r2SCAN meta-GGA predicts that Pd2HfIn [Fm-3m] has a shear modulus of elasticity of 38 GPa and an elastic modulus (E) of 107 GPa.

r2SCAN meta-GGA predicts that Na4AlSi7ON11 [P31, trigonal] has a net magnetic moment μ of 0.00 μB/atom.